Simulation summary

r2SCAN meta-GGA gives a neutral Ti monovacancy (next to 2 Pt and 6 Si) in Ti4Pt3NiSi8 (titanium platinum nickel silicide) (Pm) (32-atom simulation cell) a DOS within ~0.4 eV of EF of 0.519 states/eV per atom.